Computed values

compound	symmetry	case	theory	remark	result
GaNi2La2	Cmmm, orthorhombic	-	GGA-PBEsol	-	computed energy gap 0.00 eV
AgScSrTe3	P2_1/m, monoclinic	substitutional cadmium on the silver site, 1 of 4 replaced	GGA-PBEsol	-	energy of substitution 0.49 eV
Y6Zn5Al	Cmmm	(010) surface, 15.0 Å film	HSE	-	computed energy gap 0.00 eV
W2Ta5Ti5	C2/m, monoclinic	-	HSE	-	near-Fermi-level density of states (DOS, window half-width ≈ 0.4 eV) 0.921 states/eV per atom
Ta2MoGa	P4/mmm	Sn substituting for Ga, 1 in 8	r²SCAN	-	energy of substitution 0.99 eV
In2Ga2Se3Te	Cm	-	r2SCAN+D3(BJ)	-	a 16.77 Å; unit-cell edge length b 3.977 Å; c lattice constant 6.902 Å
FeRuSr4O8	Cmmm, orthorhombic	-	r²SCAN	-	a 5.544 Å; unit-cell edge length b 12.50 Å; c lattice constant 5.544 Å
IrFr4O4	C2/m, monoclinic	-	HSE	not the ground state	computed largest eigenvalue gap in the neighborhood of the Fermi level 1.852 eV; computed E_gap (HOMO-LUMO) 1.852 eV; maximum local spin moment 1.433 μB
TiWTa2C4(100) slab	I-4m2, tetragonal	6.6 Å slab	HSE	doubtful: it includes the strain energy of another functional's geometry	specific surface energy 1.63 J m⁻²
Pd3Sc2Y	P4/mmm, tetragonal	-	BEEF-vdW	-	near-Fermi-level density of states (DOS, window half-width ≈ 0.2 eV) 0.694 states/eV per atom
Ga5Ti3	Pmmm, orthorhombic	-	r²SCAN	-	a 3.830 Å; unit-cell edge length b 3.992 Å; c lattice constant 8.083 Å
CsKAgSb	P21/m	Ge substituting for Sb, 1 in 8	GGA-PBEsol	doubtful	computed largest eigenvalue gap in the neighborhood of the Fermi level 0.439 eV
AlRu4Nb2Ti	R-3m, rhombohedral	-	optB88-vdW	-	near-Fermi-level density of states (DOS, window half-width ≈ 0.4 eV) 0.603 states/eV per atom
Ni4Au2Cu2Ag	Cm	-	r²SCAN	-	magnetic moment 0.19 Bohr magnetons per atom
Ga3CoLa3Ge2(10-10) slab	P-62m, hexagonal	18.6 Å slab	r²SCAN	-	mean NN distance 2.664 Å; z_max − z_min of the slab's atomic positions 17.35 Å; shortest interatomic distance 2.455 Å
RbCsTeSe	P3m1, trigonal	neutral selenium antisite on the tellurium site, 36-atom supercell, elemental reference states	PET-MAD-S 1.6 (machine-learned potential)	-	defect formation energy -0.11 eV
ScTi3	Pmmn	(001) surface, 10.4 Å film	LDA	-	work function Φ 3.45 eV
RuB2(100) slab	Pmmn, orthorhombic	7.1 Å slab	r²SCAN	-	near-Fermi-level density of states (DOS, window half-width ≈ 0.2 eV) 0.299 states/eV per atom
ZnMg3Hg2Be6Te12	Cm, monoclinic	-	HSE	-	average distance from Zn to its 4 nearest neighbors 2.641 Å; average distance from Mg to its 4 nearest neighbors 2.729 Å
Al2W3Ti3(10-10) slab	R32, rhombohedral	6.1 Å slab	optB88-vdW	doubtful: it includes the strain energy of another functional's geometry	specific surface energy 2.35 J m⁻²
AlScY2N4	C2/m, monoclinic	substitutional hafnium on the yttrium site, 1 of 8 replaced	r²SCAN	-	a 10.69 Å; unit-cell edge length b 3.241 Å; c lattice constant 5.669 Å; mean dopant–neighbour distance over the 6 closest atoms 2.231 Å; relative variation of the volume per atom -1.284 %
NiLaO6I(11-20) slab	P312, trigonal	10.4 Å slab	SOGGA	-	IP 5.52 eV
AuClF	C2/c, monoclinic	-	LDA	doubtful: it includes the strain energy of another functional's geometry	mixing energy relative to AuF2 and AuCl2 in the Cmce structure -7.903 meV atom⁻¹
MoTa3(010) slab	Immm, orthorhombic	9.2 Å slab	r2SCAN+SOC	-	work function Φ 4.78 eV
In3CuCa3Si2(10-10) slab	P-62m, hexagonal	12.5 Å slab	HSE	-	near-Fermi-level density of states (DOS, window half-width ≈ 0.2 eV) 0.241 states/eV per atom
Ni3Pd3Co4	P3m1, trigonal	substitutional copper on the nickel site (next to 9 Ni and 3 Pd), dopant: Cu, 11.1%	r²SCAN	-	a 2.603 Å; c lattice constant 20.76 Å; mean dopant–neighbour distance over the 12 closest atoms 2.584 Å; relative variation of the volume per atom 0.142 %
Cu2C3S3	P-1	Pt substituting for Cu (site 3 of 3), 1 in 8	GGA-PBEsol	-	a 3.796 Å; unit-cell edge length b 8.346 Å; c lattice constant 8.338 Å; relative variation of the volume per atom 1.091 %
Ru7B3	P6_3mc, hexagonal	substitutional cadmium on the ruthenium site (site 1 of 3), 1 of 28 replaced	MACE-MPA-0 (machine-learned potential)	-	energy of substitution 1.54 eV
Sn3AgZr5	P6_3/mcm, hexagonal	-	GGA-PBEsol	-	near-Fermi-level density of states (DOS, window half-width ≈ 0.4 eV) 0.728 states/eV per atom
Ga5CoU	P4/mmm, tetragonal	substitutional nickel on the cobalt site, 1 of 4 replaced	LDA	-	near-Fermi-level density of states (DOS, window half-width ≈ 0.4 eV) 0.954 states/eV per atom
ZrS2	R-3m, rhombohedral	-	r2SCAN+D3(BJ)-ATM	-	me* 0.51 m0
Co6HfGe4Si2	P312, trigonal	substitutional zinc on the germanium site (site 1 of 3), 1 of 12 replaced	HSE	doubtful: the cells may differ in a second way, such as a distortion that only some of them made, so their differences needn't come from the stated change	near-Fermi-level density of states (DOS, window half-width ≈ 0.4 eV) 0.286 states/eV per atom